Si in place of Hf at the 180° domain wall on (110) in polar orthorhombic (Pca21) Hf0.5Zr0.5O2, with the tetragonal pattern reversed and the polar layers in register, cations ordered in planes that alternate along c, charge 0, defect at (0, 0, 0) of the non-polar parent's cell, one defect per 74 Å² of wall
functional: PBEsol on r2SCAN+rVV10 geometries
remark: not checked against measurements
abs(E$_{domain}$ 1 − E$_{domain}$ 2) of the defect: 0.001 eV

Y_Hf–V_O complex at the 180° (100) domain wall in orthorhombic Pca2_1 HfO$_2$, with the tetragonal pattern reversed and the polar layers in register, charge +1, defect at (0, 0, 0) and (0.25, -0.25, -0.25) of the non-polar parent's cell, 3-fold O site, one defect per 51 Å² of wall
functional: r2SCAN+rVV10
remark: not checked against measurements; the defect changes its form as the wall passes; uncorrected for its images' field, which can attract the wall
abs(E$_{domain}$ 1 − E$_{domain}$ 2) of the defect: 0.150 eV